Calculated properties

Q: What does PBEsol (partly with r²SCAN force constants) + T-matrix and Boltzmann transport give for Ge_Al in α-Al2O3 (-1 charge state, 1 × 10²⁰ defects per cm³, excluding scattering by free carriers, isotropic average) (remark: the same calculation in r2SCAN missed its lab check on dopants that give free carriers; the defect's scattering is probably a little low)?
A: The phonon thermal conductivity at 300 K with defect-induced force-constant changes but no mass difference is 29.7 W/(m K).

Task: estimate the scalar-relativistic CCSD(T) result for an isolated neutral Li–In atom pair (head-on approach along the lowest potential curve found, at the stated c.m. energy) (remark: not checked against measurements).
Answer: r_min at 1000 eV 0.330 Å and r_min at 3000 eV 0.1976 Å

Task: estimate the r2SCAN result for a Zn atom (bonded to 4 O; 2.37 Å from the defect) at interstitial H (charge -1; as a hydroxyl; nearest metals Zn at 2.4 Å, Zn at 2.6 Å, Ga at 2.7 Å, In at 2.8 Å and In at 2.8 Å) in amorphous mixed oxide of indium, gallium and zinc in the atomic proportions 4:2:3 (remark: such values missed their lab check; a learned potential made the glass; metals trap two of the electrons, and in HSE06 such forms are almost never as stable as charge +1).
Answer: zinc-67 quadrupolar coupling C_Q 25.8 MHz and quadrupolar asymmetry 0.65

Q: What does LAK + Landauer transport give for the (431) twin boundary in θ-CuAl2 (remark: the same calculation in r2SCAN missed its lab check on pure metals' clean boundaries; may include another fault beside the boundary)?
A: The specific resistance is 1.36 fΩ m², the 1 − T̄ (T̄ = mean electron transmission probability) is 55.2 % and the Landauer conductance divided by cross-sectional area is 0.4056 ×10¹⁵ S/m².